Task: estimate the r2SCAN meta-GGA result for Y2PdAg [Fm-3m].
Answer: Y 4d projected DOS at the Fermi level (states/eV per Y atom) 0.84, Pd 4d projected DOS at the Fermi level (states/eV per Pd atom) 0.22 and Ag 4d projected DOS at the Fermi level (states/eV per Ag atom) 0.072

Task: estimate the r2SCAN meta-GGA result for NaCuMgF6 [P312].
Answer: minimum copper–fluorine bond distance d_min 1.89 Å, minimum magnesium–fluorine bond distance d_min 1.98 Å and minimum sodium–fluorine bond distance d_min 2.31 Å

Q: What does r2SCAN+rVV10 shifted to the HSE06 gap give for Ba2GaSbS5 [Cmc21]?
A: The refractive index for 589 nm light polarised parallel to the a-axis is 2.88, the b-axis refractive index at 589 nm is 2.66 and the refractive index for 589 nm light polarised parallel to the c-axis is 2.74.

Q: What does r2SCAN meta-GGA give for Ru3Rh5 [Pmm2]?
A: The unscreened plasma frequency is 5.82 eV, the Fermi-surface rms average of v_F is 3.93 ×10⁵ m/s, the ρ_0λ product is 6.45 ×10⁻¹⁶ Ω m², the smallest intraband plasma frequency is 4.89 eV, the maximum plasma frequency is 6.54 eV and the electrical resistivity times electron mean free path (ρ·λ) for transport along the best axis is 5.25 ×10⁻¹⁶ Ω m².

Task: estimate the r2SCAN meta-GGA result for Zr6NiZn5 [Immm].
Answer: n(Zr 4d) per atom summed over filled states 3.5, mean energy of the filled zirconium 4d states measured from the Fermi level -1.83 eV, n(Ni 3d) per atom summed over filled states 8.7, mean energy of the filled nickel 3d states measured from the Fermi level -2.62 eV, n(Zn 3d) per atom summed over filled states 9.9 and mean energy of the filled zinc 3d states measured from the Fermi level -7.35 eV

Q: What does r2SCAN meta-GGA give for YZrB4 [P6/mmm]?
A: The interband imaginary permittivity ε″ at 0.5 eV is 18, the interband imaginary permittivity ε″ at 0.75 eV is 9.4, the interband imaginary permittivity ε″ at 1 eV is 2.9, the interband imaginary permittivity ε″ at 1.25 eV is 3.3, the interband imaginary permittivity ε″ at 1.5 eV is 4.9 and the interband imaginary permittivity ε″ at 2 eV is 11.

Task: estimate the r2SCAN meta-GGA result for FeAuZn6 [P4/mmm].
Answer: n(Fe 3d) per atom summed over filled states 7.0, mean energy of the filled iron 3d states measured from the Fermi level -2.63 eV, n(Au 5d) per atom summed over filled states 9.8, mean energy of the filled gold 5d states measured from the Fermi level -5.66 eV, n(Zn 3d) per atom summed over filled states 10 and mean energy of the filled zinc 3d states measured from the Fermi level -7.99 eV

Q: What does r2SCAN meta-GGA give for ZrRh7 [Fm-3m]?
A: The E_form is -0.37 eV/atom.